| Crystal | Symmetry | System | Method | Remark | Result | lab value |
|---|---|---|---|---|---|---|
| FeTi<sub>2</sub>CSn | No. 123 | fixed FeMn<sub>2</sub>CSn cell | revPBE | - | mean density of states in a window of roughly ±0.2 eV centred on E<sub>F</sub> 0.902 states/eV per atom; spin polarisation of the electronic states near the Fermi level 2.11 %; maximum atom-resolved spin moment 1.127 μB | - |
| NbWS4 | - | sheet | r²SCAN | doubtful: it includes the strain energy of another functional's geometry | enthalpy of formation -1.0 eV/atom | - |
| fcc Fe | No. 225 | - | GGA-PBE | not the ground state | density ρ 8.795 g/cm³; mean NN distance 2.461 angstrom; lattice constant a 3.481 angstrom; minimum distance from Fe to any other atom 2.461 angstrom | density 7.65 g/cm³ (γ, fcc, high-temperature phase), a = 3.647 Å (γ, cF4, high-temperature phase) |
| ordered Sn<sub>0.5</sub>Si<sub>0.5</sub>C | No. 187 | - | rev-vdW-DF2 | - | average volume per atom 17 Å³ per atom | - |
| NiAl<sub>3</sub> | No. 166 | (0001) in-plane biaxial strain of -1.5% | EAM (force field) | - | strain energy E<sub>s</sub> 4.183 meV/atom; average in-plane stress (tensile positive) -3.343 GPa | - |
| AgCuAu<sub>2</sub>Sn<sub>2</sub> | No. 71 | -0.75% uniaxial strain parallel to [001] | PBE+D3(BJ) | - | mean density of states in a window of roughly ±0.2 eV centred on E<sub>F</sub> 0.331 states/eV per atom | - |
| Mg2GaAl3O8 | C2/m | -0.8% biaxial strain in the (100) plane | MACE-MPA-0 (machine-learned potential) | - | average volume per atom 10 Å³ per atom | - |
| chalcopyrite AgInSe2 | I-42d | +2% biaxial strain in the (001) plane, other dimensions held | LDA | - | computed band gap E<sub>g</sub> 0.0 eV | unstrained AgInSe2 (chalcopyrite, I-42d): band gap 1.2 eV (direct) |
| ordered Ge<sub>0.125</sub>Si<sub>0.875</sub>C | No. 160 | - | GFN1-xTB (tight binding) | - | computed band gap E<sub>g</sub> 2.2 eV | - |
| YInGa<sub>2</sub>O<sub>6</sub> | No. 146 | - | GGA-PBEsol | - | c<sub>33</sub> 226.9 GPa; c<sub>44</sub> 63.20 GPa; Poisson's ratio (Voigt–Reuss–Hill average) 0.332; polycrystalline longitudinal sound velocity 6.501 km s⁻¹; transverse sound velocity v<sub>t</sub> of the polycrystalline aggregate 3.259 km s⁻¹; elastic Debye temperature θ<sub>D</sub> 481.1 K | - |
| MnFePt<sub>6</sub> | No. 225 | - | GGA-PBE | - | net magnetic moment μ 1.1 Bohr magnetons per atom | - |
| GaTe | - | 2D slab | SCAN | - | harmonic average of the effective mass of holes over crystal directions 1.869 m_0 | - |
| HfTa<sub>2</sub>Nb<sub>2</sub>Si<sub>5</sub> | No. 160 | - | GGA-PBE | - | enthalpy of formation -0.2 eV/atom | - |
| SnGe | P3m1 | - | GGA-PBE | - | incompressibility 45 GPa | - |
| BaAuInAs<sub>2</sub> | No. 156 | -1.5% uniaxial strain parallel to [0001] | rev-vdW-DF2 | - | average volume per atom 28 Å³ per atom | - |
| rocksalt SrS | No. 225 | P = 3 GPa | GW (G0W0@PBE) | - | computed lowest direct bandgap 4.364 eV | SrS (NaCl type, Fm-3m) at ambient pressure: smallest direct gap 4.83 eV (single crystal, 2 K, direct gap at X point) |
| ordered In<sub>0.25</sub>Al<sub>0.5</sub>Ga<sub>0.25</sub>P<sub>0.25</sub>As<sub>0.75</sub> | No. 6 | ε<sub>biax</sub> = +1.5% in the (001) plane, all other strains zero | HSE06@PBE | - | computed lowest direct bandgap 1.675 eV | - |
| Na<sub>2</sub>SnSe<sub>3</sub> | No. 2 | - | GGA-PBEsol | - | electron effective mass 0.21 m_0 | - |
| MnCoNi<sub>6</sub> | No. 123 | - | LDA | doubtful: it includes the strain energy of another functional's geometry | enthalpy of formation 0.0 eV/atom | - |
| SbAsP<sub>2</sub> | No. 1 | +4.5% shear deformation between [010] and [100] | PBE+D3(BJ) | - | strain energy E<sub>s</sub> 9.699 meV/atom; τ 3.216 GPa | - |
| SnWO5 | Pm | +1.2% uniaxial strain along [100] | GGA-PBEsol | - | maximum first-shell bond length around tin 2.180 angstrom; avg. transverse strain ε<sub>T</sub> -0.223 % | - |
| ZrSi<sub>3</sub>Ge<sub>4</sub> | No. 156 | - | GGA-PBE | - | enthalpy of formation 0.2 eV/atom | - |
| CoNiAl<sub>3</sub> | No. 160 | - | PET-OMat-S (machine-learned potential) | - | c<sub>44</sub> 64.44 GPa; Poisson's ratio (Voigt–Reuss–Hill average) 0.295; polycrystalline longitudinal sound velocity 6.055 km s⁻¹; transverse sound velocity v<sub>t</sub> of the polycrystalline aggregate 3.264 km s⁻¹; elastic Debye temperature θ<sub>D</sub> 454.4 K | - |
| IrNiSi4 | P4/mmm | - | GGA-PBE | - | mean density of states in a window of roughly ±0.2 eV centred on E<sub>F</sub> 0.192 states/eV per atom | - |